Simulation summary

Compound	Space group	System	Functional	Remark	Result
TaS2H	R3m	sheet, 2 layers	HSE06+D3	-	height difference Δz between the highest and lowest atoms 9.705 Å; average spacing between neighboring layers 6.466 Å
ordered NiSe0.5S1.5	-	neutral S vacancy (VS) in a sheet, 36-atom host supercell	hybrid DFT (HSE06)	-	height difference Δz between the highest and lowest atoms 2.742 Å; average outward displacement of the defect's nearest neighbors 0.049 Å; largest host-atom relaxation distance 0.091 Å
In2TeSe	-	neutral In vacancy (next to 1 In and 3 Te) in a sheet, 36-atom cell	DFT (r2SCAN)	-	height difference Δz between the highest and lowest atoms 5.574 Å; average outward displacement of the defect's nearest neighbors -0.765 Å; largest host-atom relaxation distance 1.100 Å
WSnS2Se2	-	Te substituting for Se (2-fold site) in a sheet, 25% Te	DFT (r2SCAN)	-	height difference Δz between the highest and lowest atoms 3.383 Å; average distance from the dopant site to its 2 nearest neighbors 2.766 Å; relative change in area per atom 2.534 %
ZrSe3 (zirconium triselenide)	-	substitutional Sb impurity at the Se site (SbSe) (3-fold site) in a sheet, dopant: Sb, 4.17%	DFT (r2SCAN)	-	height difference Δz between the highest and lowest atoms 6.966 Å; average distance from the dopant site to its nearest neighbor 2.550 Å; relative change in area per atom -2.561 %
Pd2Se3	-	neutral Se antisite on the Pd site (SePd) in a sheet, 20-atom host supercell	DFT (r2SCAN)	-	height difference Δz between the highest and lowest atoms 4.002 Å; average outward displacement of the defect's nearest neighbors 0.174 Å; largest host-atom relaxation distance 0.227 Å
ordered HfS0.5Se1.5	-	neutral Se vacancy (VSe) (site 2 of 3) in a sheet, 36-atom host supercell	DFT (r2SCAN)	-	height difference Δz between the highest and lowest atoms 3.439 Å; average outward displacement of the defect's nearest neighbors 0.381 Å; largest host-atom relaxation distance 0.408 Å
YSiTe3	-	neutral Si vacancy (VSi) in a sheet, 40-atom host supercell	DFT (r2SCAN)	-	height difference Δz between the highest and lowest atoms 3.921 Å; average outward displacement of the defect's nearest neighbors -0.541 Å; largest host-atom relaxation distance 1.509 Å
SnPt2O6	-	neutral Pt vacancy (VPt) in a sheet, 27-atom host supercell	DFT (r2SCAN)	-	height difference Δz between the highest and lowest atoms 2.164 Å; average outward displacement of the defect's nearest neighbors 0.269 Å; largest host-atom relaxation distance 0.408 Å
Rb2AuCuTe2	-	film, in (100) orientation,, thickness: approx. 8 Å, indexing: ordered cell, substitution: Cs for outermost Rb	DFT (PBEsol)	doubtful	height difference Δz between the highest and lowest atoms 4.606 Å
CaOCl	-	neutral O vacancy in a sheet, 24-atom cell	hybrid DFT (HSE06)	-	height difference Δz between the highest and lowest atoms 5.797 Å; average outward displacement of the defect's nearest neighbors -0.116 Å; largest host-atom relaxation distance 0.294 Å
Sb2AsS2	-	neutral Sb vacancy (3-fold site) in a sheet, 30-atom cell	DFT (r2SCAN)	-	height difference Δz between the highest and lowest atoms 2.613 Å; average outward displacement of the defect's nearest neighbors -0.007 Å; largest host-atom relaxation distance 0.341 Å